DFT results

Compound	Symmetry	System	Theory	Remark	Result
m-ZrO2	-	point defect Se(O), O site with 3 Zr ligands, mean bond length 2.09 Å, net spin moment 0 μB when the charge is 0 and 1 μB when it is -1	DD-r²SCAN	the host also self-traps holes; such values missed their lab check	vertical emission energy if radiative (hole capture at charge -1) 4.58 eV
HfZrO4	Pc	Ta on Hf's site, net spin 2 μB at charge -1 and 1 μB at charge -2	HISS	one charge is never the lowest (negative U); the host also self-traps holes; such values missed their lab check	vertical emission energy if radiative (hole capture at charge -2) 4.37 eV
baddeleyite-type HfO2	-	Ta(Hf)-Ba(Hf) pair, μ_tot(q = +1) = 0 μB, μ_tot(q = 0) = 1 μB	DD-r²SCAN	one charge is never the lowest (negative U); such values missed their lab check	vertical emission energy if radiative (electron capture at charge +1) 0.66 eV
GaAs	-	point defect W(i), μ_tot(q = +2) = 2 μB, μ_tot(q = +1) = 1 μB	DD-r²SCAN	such values missed their lab check	vertical emission energy if radiative (electron capture at charge +2) 0.72 eV; vertical photoionization energy (electron release from charge +1) 1.06 eV; vertical emission energy if radiative (hole capture at charge +1) 0.29 eV; vertical photoionization energy (hole release from charge +2) 0.63 eV
cubic Y2O3	-	point defect Cu(Y), 6-fold O-coordinated Y site, mean distance 2.28 Å, total magnetic moment 2 μB for q = 0 and 1 μB for q = -1, metastable configuration for q = 0	HISS	the host also self-traps holes; such values missed their lab check	vertical emission energy if radiative (hole capture at charge -1) 0.46 eV; vertical photoionization energy (hole release from charge 0) 3.14 eV
beta-Ga2O3	-	H(i)-Ti(Ga) pair, 6-fold O-coordinated Ga site, mean distance 2.00 Å, total magnetic moment 0 μB for q = +2 and 1 μB for q = +1, metastable configuration for q = +1	DD-r²SCAN	the pair isn't bound at some charges; such values missed their lab check	vertical emission energy if radiative (electron capture at charge +2) 0.73 eV; vertical photoionization energy (electron release from charge +1) 3.01 eV
α-Al2O3	R-3c, no. 167	point defect Mo(Al), spin state with total moment 0 μB for defect charge -3 and 1 μB for defect charge -4, metastable form of the defect at charge -3	DD-r²SCAN	a lower electronic state was found; an unsure charge correction; such values missed their lab check	vertical emission energy if radiative (electron capture at charge -3) 1.58 eV; vertical photoionization energy (electron release from charge -4) 3.81 eV; vertical emission energy if radiative (hole capture at charge -4) 6.34 eV; vertical photoionization energy (hole release from charge -3) 8.57 eV
rutile SnO2	-	vanadium substitutional on Sn, μ_tot(q = +1) = 0 μB, μ_tot(q = 0) = 1 μB	DD-r²SCAN	such values missed their lab check	vertical emission energy if radiative (electron capture at charge +1) 1.36 eV; vertical photoionization energy (electron release from charge 0) 3.51 eV; vertical emission energy if radiative (hole capture at charge 0) 0.48 eV; vertical photoionization energy (hole release from charge +1) 2.63 eV
InP	-	point defect In(P), μ_tot(q = +2) = 2 μB, μ_tot(q = +1) = 3 μB	HISS	the spin is unsure; such values missed their lab check	vertical emission energy if radiative (electron capture at charge +2) 0.84 eV; vertical photoionization energy (hole release from charge +2) 0.89 eV
GaN	-	point defect Ta(i), spin state with total moment 1 μB for defect charge +4 and 0 μB for defect charge +3, metastable form of the defect at charge +4	HSE06	the same atoms are lower as another defect; an unsure charge correction; such energies were too low in their lab check	vertical emission energy if radiative (electron capture at charge +4) 1.73 eV; vertical photoionization energy (electron release from charge +3) 3.19 eV; vertical photoionization energy (hole release from charge +4) 1.48 eV
Si	-	Ga(Si)-Al(Si) pair, μ_tot(q = 0) = 0 μB, μ_tot(q = -1) = 1 μB	HSE06	such energies were too low in their lab check	vertical emission energy if radiative (electron capture at charge 0) 0.33 eV; vertical photoionization energy (electron release from charge -1) 0.86 eV; vertical emission energy if radiative (hole capture at charge -1) 0.28 eV; vertical photoionization energy (hole release from charge 0) 0.81 eV
rutile (TiO2)	-	point defect Cr(Ti), μ_tot(q = 0) = 2 μB, μ_tot(q = -1) = 3 μB	r²SCAN	depends on the cell's size; such energies were too low in their lab check	vertical emission energy if radiative (electron capture at charge 0) 0.67 eV
cubic BAs	F-43m	Ni on B's site, net spin 3 μB at charge 0 and 2 μB at charge -1	HISS	such values missed their lab check	vertical emission energy if radiative (electron capture at charge 0) 1.41 eV; vertical photoionization energy (electron release from charge -1) 1.73 eV; vertical emission energy if radiative (hole capture at charge -1) 0.42 eV; vertical photoionization energy (hole release from charge 0) 0.74 eV
AlN	-	V(Al)-S(N) pair, spin state with total moment 2 μB for defect charge 0 and 1 μB for defect charge -1, metastable form of the defect at charge -1	r²SCAN	such energies were too low in their lab check	vertical emission energy if radiative (electron capture at charge 0) 2.82 eV; vertical photoionization energy (electron release from charge -1) 3.96 eV; vertical emission energy if radiative (hole capture at charge -1) 0.95 eV; vertical photoionization energy (hole release from charge 0) 2.08 eV
hexagonal GeO2	-	point defect N(O), μ_tot(q = 0) = 1 μB, μ_tot(q = -1) = 0 μB	DD-r²SCAN	such values missed their lab check	vertical emission energy if radiative (electron capture at charge 0) 1.66 eV; vertical photoionization energy (electron release from charge -1) 4.08 eV; vertical emission energy if radiative (hole capture at charge -1) 3.75 eV; vertical photoionization energy (hole release from charge 0) 6.16 eV
4H-SiC	-	C(i)-Sc(Si) pair, at the k site of Si, total magnetic moment 0 μ_B for q = +3 and 1 μ_B for q = +2	DD-r²SCAN	the same atoms are lower as another defect; one charge is never the lowest (negative U); an unsure charge correction; such values missed their lab check	vertical emission energy if radiative (electron capture at charge +3) 2.62 eV; vertical photoionization energy (hole release from charge +3) 0.88 eV